Computed values

RuVO5 (Pmm2); r²SCAN+rVV10; largest atomic moment: 0.93 μB; magnetisation: 0.00 T; lead of parallel spins over the best other order: -51.5 meV per magnetic atom